## non-crystalline HfO2 with 6.7 surface OH groups per square nanometer, tetrakis(ethylmethylamido)hafnium adsorbed on a full inhibitor layer of trimethoxy(propyl)silane (bound by Si(nPr)(OMe)3 + H* → SiC5H13O2* + CH4O; 2.5 per nm²), 1.19 nm² surface unit cell, gas-phase pressure of 10 Pa
transition-state theory on r2SCAN+rVV10 results
remark: not checked against measurements; one patch of a glass that a learned potential made; with estimated vibrations
log10 θ_eq of the intact molecule at 250 °C, neglecting reactions: -10.3